DFT results

Nb3O7I in Ama2, no spin | r2SCAN+rVV10 | theoretical density: 4.91 g/cm^3 | cohesive energy: 6.43 eV atom⁻¹
LiB<sub>6</sub>C in Amm2 | DFT (r2SCAN) | theoretical density: 2.34 g/cm^3 | formation energy ΔE<sub>cp</sub> relative to the most competing phases: -35 meV/atom | cohesive energy: 6.07 eV atom⁻¹